Calculations on ZrSnO4 (P-3m1) (+0.75% biaxial strain in the (0001) plane) with PBE+D3(BJ) yield a calculated bandgap of 2.07 eV. Calculations on monoclinic BaBiO3 (C2/m) with r²SCAN yield an a-axis length of 10.64 Å, a b lattice parameter of 6.150 Å, a cell parameter along the c axis of 6.207 Å, a D_calc of 7.903 g/cc, an average distance from each atom to its closest neighbor of 2.259 Å and an angle between the a and c axes of the conventional cell of 125.3 deg. As measured, BaBiO3 (C2/m) has a = 4.354 Å (perovskite, pseudo-cubic cell parameter of monoclinic crystal, powder x-ray diffraction, on the paper's own axes). As measured, BaBiO3 (orthorhombic) has a density of 7.88 g/cm³. With HSE06, we obtain for MgHgSeTe (No. 25) a calculated smallest direct gap of 1.100 eV. Calculations on VWSi₄ (No. 65) with PBE yield a mean atomic volume of 13.4 Å³/atom. With LDA, we obtain for GeSc₂Te₄ (No. 67) a calculated bandgap of 0.00 eV. With PBE, we obtain for SnC₂O₆ (No. 21) a mean atomic volume of 12.3 Å³/atom. With WC, we obtain for LaPd5 (P6/mmm) (+3% biaxial strain in the (0001) plane) an electronic DOS in a window of about ±0.2 eV centered on the Fermi energy of 0.830 states/eV per atom, an energy difference ΔE with respect to the unstrained lattice of 21.05 meV per atom and a mean biaxial stress (tension positive) of 5.957 GPa. Calculations on EuTe (europium telluride) (No. 225) (+2% [111] uniaxial strain, lateral dimensions fixed) with PBE (remark: doubtful) yield an electronic DOS in a window of about ±0.2 eV centered on the Fermi energy of 0.573 states/eV per atom and a spin polarisation near the Fermi level of 84.54 %. Calculations on MoWO₆ (No. 38) (under biaxial strain of -0.8% in the (001) plane) with LDA (remark: doubtful: it includes the strain energy of another functional's geometry) yield an energy difference ΔE with respect to the unstrained lattice of 0.090 meV per atom. Calculations on TiCoNiAl (P4mm) with MACE-MPA-0 (machine-learned potential) yield a mean atomic volume of 12.6 Å³/atom. With PBE, we obtain for NaO (Immm) a conduction-band effective mass of 0.77 m0. Calculations on SnPbZr₂O₆ (No. 25) (uniaxial [010] strain of +1.5%) with PBE yield a longest Zr–X distance (X = first-shell neighbor) of 2.346 Å and a mean transverse strain ε_trans of -0.551 %.